Formula	Space group	System	measured	Method	Remark	Result
gallium scandium aluminum nitride (GaSc3AlN5)	R3m, No. 160	-	-	MACE-MPA-0 (machine-learned potential)	-	bulk modulus B 212 GPa
Si3Ge5	Cm	-	-	LAK	-	E_form 0.0 eV/atom
HfZrO4	Cmmm	-	-	DFT (PBEsol)	-	mass per unit volume 7.386 g/cm³; mean nearest-neighbor separation 2.079 Å; unit-cell edge length a 6.821 Å; b 6.834 Å; lattice constant c 3.219 Å; shortest interatomic distance involving Zr 2.092 Å
palladium cobalt nickel oxide (Pd2CoNiO4)	P2/m, No. 10	uniaxially strained by -4.5% along [001]	-	DFT (PBEsol)	-	volume per atom 10 Å3/atom
GeCo	Pm-3m, No. 221	antiferromagnetic order between adjacent (111) planes	-	r2SCAN meta-GGA	doubtful: it includes the strain energy of another functional's geometry	ΔE vs. the FM-initialized calculation 212.6 meV per Co atom
thorium ruthenium germanide (ThRu2Ge2)	I4/mmm, No. 139	uniaxially strained by -0.8% along [110]	-	r2SCAN meta-GGA	-	softest optical mode frequency at q = 0 (negative if unstable) 88.11 cm⁻¹
hafnium titanium nitride (HfTiN2)	C2/m, No. 12	+2.4% (001) biaxial strain	-	r2SCAN meta-GGA	-	volume per atom 11 Å3/atom
indium aluminum gallium selenide (In3Al2GaSe6)	-	two-dimensional crystal, ε = +2.25% along the shortest lattice translation, zero transverse strain	-	CHGNet 0.3.0 (machine-learned potential)	-	E(ε) − E(0) 1.202 meV/atom; uniaxial stress as force per unit width (positive for tension) 0.542 N/m
Ga2NP	P3m1, No. 156	-1.5% (0001) biaxial strain	-	revPBE	doubtful: it includes the strain energy of another functional's geometry	E(ε) − E(0) -0.984 meV/atom
2H-germanium	-	initial structure: lonsdaleite	Ge (Fd-3m): shear modulus = 54.5 GPa (isotropic aggregate from single-crystal elastic data), Young's modulus = 128 GPa	DFT-LDA	doubtful	G_VRH 50.15 GPa; isotropic Young's modulus in the Voigt–Reuss–Hill (VRH) scheme 122.6 GPa; stiffness matrix element C11 144.6 GPa; stiffness matrix element C12 51.69 GPa; stiffness matrix element C13 22.54 GPa; stiffness matrix element C33 179.4 GPa
lithium tantalum fluoride (LiTaF3)	R-3, No. 148	cell parameters taken from LiVF3	-	MS2	-	theoretical bandgap energy 0.3 eV
hafnium niobium carbide (Hf3Nb3C4)	P3m1, No. 156	external pressure of 16 GPa	-	DFT (PBEsol)	-	DOS within ~0.2 eV of EF 0.510 states/eV per atom